Simulation summary

Crystal & Space group & Case & Method & E$_{vac}$ − E$_{F}$ [eV] \\
\hline
Al$_{4}$GaCo$_{2}$Zr (114) & I4/mmm & - & r2SCAN & 4.47 \\
PtRuFeGe (100) & Pmn2$_{1}$ & - & r2SCAN & 4.73 \\
Sm4Re3Al5 & C2221 & (100) surface & PBEsol & 4.04 \\
BiRh$_{3}$Mn$_{2}$ (11-20) & P-3m1 & - & r2SCAN & 4.42 \\